Compound; Space group; System; Functional; Surface energy γ [J/m²]
HfTi2Sb; Cmcm; (010)-oriented surface, 10.0-Å-thick slab; SevenNet-0 (machine-learned potential); 1.26
Rb2KRhF6; Fm-3m; (110)-oriented surface, 12.6-Å-thick slab; PBEsol; 0.31